Nb3AlC2 (#194) was studied in PBE, where its formation energy equals -0.60 eV/atom.

ordered In0.75Ga0.25As0.5Sb0.5 (#8) was studied in LDA, where its formation energy equals -0.16 eV/atom.

Mo2S3Se (P21/m) was studied in r²SCAN+rVV10 (remark: doubtful: it includes the strain energy of another functional's geometry), where its formation energy equals -0.97 eV/atom.

AgInSSe (I212121) was studied in PBE, where its formation energy equals -0.43 eV/atom.

Within r2SCAN, NiCu2 (#71) (remark: doubtful: it includes the strain energy of another functional's geometry) is found to have a formation energy of 0.04 eV/atom.

ordered Zr0.5Hf0.5N (#59) was studied in PET-OMat-S (machine-learned potential), where its formation energy equals -1.82 eV/atom.

Within PBEsol, Si2ZrO6 (#71) is found to have a formation energy of -2.32 eV/atom.

Within PET-OMat-S (machine-learned potential), KEuPd5Ag5 (#35) is found to have a formation energy of -0.21 eV/atom.

Within revTPSS, ordered Hf0.25Zr0.25Ti0.5O2 (#35) (remark: doubtful: it includes the strain energy of another functional's geometry) is found to have a formation energy of -3.20 eV/atom.

Within r2SCAN, ordered NbAs0.5P0.5 (#1) is found to have a formation energy of -0.94 eV/atom.

Within SevenNet-l3i5 (machine-learned potential), In4PAs3 (Cmmm) is found to have a formation energy of -0.05 eV/atom.

Cs2SrPbCl6 (#123) was studied in PBEsol+D3, where its formation energy equals -2.24 eV/atom.